Calculated properties

When PdCuRbF₅ (Pnma) is calculated with DFT (r2SCAN), the K/G is 2.08, the longitudinal wave velocity is 3.56 km/s, the shear-wave speed c_s is 1.93 km/s, the average acoustic velocity is 2.15 km/s, the T_D is 259 K and the minimum lattice thermal conductivity κ_min is 0.68 W/m·K.